Simulation summary

AlB in R3m by DFT (r2SCAN) => spectral reflectance R(λ) at 450 nm 75 %, spectral reflectance R(λ) at 550 nm 82 %, spectral reflectance R(λ) at 633 nm 80 %, spectral reflectance R(λ) at 650 nm 80 %
CaIr3Si2 in P6/mmm, no. 191 by DFT (r2SCAN) => spectral reflectance R(λ) at 450 nm 60 %, spectral reflectance R(λ) at 550 nm 58 %, spectral reflectance R(λ) at 633 nm 60 %, spectral reflectance R(λ) at 650 nm 62 %
Sc8RuIr2 in C2/m, no. 12 by DFT (r2SCAN) => spectral reflectance R(λ) at 450 nm 45 %, spectral reflectance R(λ) at 550 nm 48 %, spectral reflectance R(λ) at 633 nm 49 %, spectral reflectance R(λ) at 650 nm 49 %
LaRh4B in P6/mmm by DFT (r2SCAN) => spectral reflectance R(λ) at 450 nm 61 %, spectral reflectance R(λ) at 550 nm 62 %, spectral reflectance R(λ) at 633 nm 62 %, spectral reflectance R(λ) at 650 nm 62 %
NbGa2Al in I4/mmm, no. 139 by DFT (r2SCAN) => spectral reflectance R(λ) at 450 nm 53 %, spectral reflectance R(λ) at 550 nm 51 %, spectral reflectance R(λ) at 633 nm 51 %, spectral reflectance R(λ) at 650 nm 52 %
L21 Co2CrSi by DFT (r2SCAN) => spectral reflectance R(λ) at 450 nm 54 %, spectral reflectance R(λ) at 550 nm 46 %, spectral reflectance R(λ) at 633 nm 44 %, spectral reflectance R(λ) at 650 nm 44 %
La3Mg7Pt4 in C2/m by DFT (r2SCAN) => spectral reflectance R(λ) at 450 nm 50 %, spectral reflectance R(λ) at 550 nm 59 %, spectral reflectance R(λ) at 633 nm 64 %, spectral reflectance R(λ) at 650 nm 65 %
ordered Sr0.5Ca1.5Au in Pmc21, no. 26 by DFT (r2SCAN) => spectral reflectance R(λ) at 450 nm 65 %, spectral reflectance R(λ) at 550 nm 70 %, spectral reflectance R(λ) at 633 nm 69 %, spectral reflectance R(λ) at 650 nm 68 %
Zr5Si2Sb2 in Cmce by DFT (r2SCAN) => spectral reflectance R(λ) at 450 nm 41 %, spectral reflectance R(λ) at 550 nm 44 %, spectral reflectance R(λ) at 633 nm 44 %, spectral reflectance R(λ) at 650 nm 45 %
Mg7Pd2In2 in Immm, no. 71 by DFT (r2SCAN) => spectral reflectance R(λ) at 450 nm 75 %, spectral reflectance R(λ) at 550 nm 68 %, spectral reflectance R(λ) at 633 nm 62 %, spectral reflectance R(λ) at 650 nm 61 %
La2Ni4Ga3 in Cmce, no. 64 by DFT (r2SCAN) => spectral reflectance R(λ) at 450 nm 50 %, spectral reflectance R(λ) at 550 nm 54 %, spectral reflectance R(λ) at 633 nm 57 %, spectral reflectance R(λ) at 650 nm 56 %
Fe2Co5Ir in I4/mmm, no. 139 by DFT (r2SCAN) => spectral reflectance R(λ) at 450 nm 54 %, spectral reflectance R(λ) at 550 nm 55 %, spectral reflectance R(λ) at 633 nm 58 %, spectral reflectance R(λ) at 650 nm 59 %
La8Al in I4/mmm by DFT (r2SCAN) => spectral reflectance R(λ) at 450 nm 74 %, spectral reflectance R(λ) at 550 nm 74 %, spectral reflectance R(λ) at 633 nm 73 %, spectral reflectance R(λ) at 650 nm 73 %
Ba2PdGa10 in I4/mmm, no. 139 by DFT (r2SCAN) => spectral reflectance R(λ) at 450 nm 58 %, spectral reflectance R(λ) at 550 nm 57 %, spectral reflectance R(λ) at 633 nm 57 %, spectral reflectance R(λ) at 650 nm 58 %
LaRh3Ge2 in P6/mmm, no. 191 by DFT (r2SCAN) => spectral reflectance R(λ) at 450 nm 42 %, spectral reflectance R(λ) at 550 nm 60 %, spectral reflectance R(λ) at 633 nm 64 %, spectral reflectance R(λ) at 650 nm 63 %
Fe2Si in P4/mmm, no. 123 by DFT (r2SCAN) => spectral reflectance R(λ) at 450 nm 51 %, spectral reflectance R(λ) at 550 nm 52 %, spectral reflectance R(λ) at 633 nm 54 %, spectral reflectance R(λ) at 650 nm 54 %
alpha-La3Al11 by DFT (r2SCAN) => spectral reflectance R(λ) at 450 nm 64 %, spectral reflectance R(λ) at 550 nm 63 %, spectral reflectance R(λ) at 633 nm 64 %, spectral reflectance R(λ) at 650 nm 64 %
Mn6Ga2C in P4/mmm, no. 123 by DFT (r2SCAN) => spectral reflectance R(λ) at 450 nm 45 %, spectral reflectance R(λ) at 550 nm 50 %, spectral reflectance R(λ) at 633 nm 48 %, spectral reflectance R(λ) at 650 nm 48 %
In2BiAs in I-42d, no. 122 by r²SCAN+rVV10 => spectral reflectance R(λ) at 450 nm 38 %, spectral reflectance R(λ) at 550 nm 39 %, spectral reflectance R(λ) at 633 nm 43 %, spectral reflectance R(λ) at 650 nm 44 %
La3Mg5 in Cmmm, no. 65 by DFT (r2SCAN) => spectral reflectance R(λ) at 450 nm 53 %, spectral reflectance R(λ) at 550 nm 58 %, spectral reflectance R(λ) at 633 nm 60 %, spectral reflectance R(λ) at 650 nm 60 %
Mg4GaSi3 in Pmm2, no. 25 by DFT (r2SCAN) => spectral reflectance R(λ) at 450 nm 56 %, spectral reflectance R(λ) at 550 nm 47 %, spectral reflectance R(λ) at 633 nm 42 %, spectral reflectance R(λ) at 650 nm 42 %
Ti5NbRh4 in P4/mmm, no. 123 by DFT (r2SCAN) => spectral reflectance R(λ) at 450 nm 47 %, spectral reflectance R(λ) at 550 nm 48 %, spectral reflectance R(λ) at 633 nm 50 %, spectral reflectance R(λ) at 650 nm 52 %
CaSc5Ga6 in C2/m, no. 12 by DFT (r2SCAN) => spectral reflectance R(λ) at 450 nm 58 %, spectral reflectance R(λ) at 550 nm 55 %, spectral reflectance R(λ) at 633 nm 54 %, spectral reflectance R(λ) at 650 nm 54 %
Sc6SiS5 in C2/m, no. 12 by DFT (r2SCAN) => spectral reflectance R(λ) at 450 nm 31 %, spectral reflectance R(λ) at 550 nm 28 %, spectral reflectance R(λ) at 633 nm 19 %, spectral reflectance R(λ) at 650 nm 18 %
Y2PtCu in Pmc21, no. 26 by DFT (r2SCAN) => spectral reflectance R(λ) at 450 nm 42 %, spectral reflectance R(λ) at 550 nm 48 %, spectral reflectance R(λ) at 633 nm 55 %, spectral reflectance R(λ) at 650 nm 58 %
Nb4Ni2In5 in P2/m, no. 10 by DFT (r2SCAN) => spectral reflectance R(λ) at 450 nm 52 %, spectral reflectance R(λ) at 550 nm 53 %, spectral reflectance R(λ) at 633 nm 54 %, spectral reflectance R(λ) at 650 nm 54 %
SrIrPdGaSn in P4/nmm, no. 129 by DFT (r2SCAN) => spectral reflectance R(λ) at 450 nm 49 %, spectral reflectance R(λ) at 550 nm 59 %, spectral reflectance R(λ) at 633 nm 62 %, spectral reflectance R(λ) at 650 nm 63 %
Sr3GaAlSi2 in Imm2, no. 44 by DFT (r2SCAN) => spectral reflectance R(λ) at 450 nm 42 %, spectral reflectance R(λ) at 550 nm 43 %, spectral reflectance R(λ) at 633 nm 40 %, spectral reflectance R(λ) at 650 nm 40 %
Zr5AgSn3 in P63/mcm, no. 193 by DFT (r2SCAN) => spectral reflectance R(λ) at 450 nm 44 %, spectral reflectance R(λ) at 550 nm 49 %, spectral reflectance R(λ) at 633 nm 52 %, spectral reflectance R(λ) at 650 nm 52 %
Y4AsS3 in I4/mmm, no. 139 by DFT (r2SCAN) => spectral reflectance R(λ) at 450 nm 11 %, spectral reflectance R(λ) at 550 nm 29 %, spectral reflectance R(λ) at 633 nm 73 %, spectral reflectance R(λ) at 650 nm 76 %
Nb3V2Si3 in P63/mcm by DFT (r2SCAN) => spectral reflectance R(λ) at 450 nm 50 %, spectral reflectance R(λ) at 550 nm 51 %, spectral reflectance R(λ) at 633 nm 56 %, spectral reflectance R(λ) at 650 nm 56 %
La2Pd5Cu2Ag in P4/mbm, no. 127 by DFT (r2SCAN) => spectral reflectance R(λ) at 450 nm 49 %, spectral reflectance R(λ) at 550 nm 56 %, spectral reflectance R(λ) at 633 nm 56 %, spectral reflectance R(λ) at 650 nm 55 %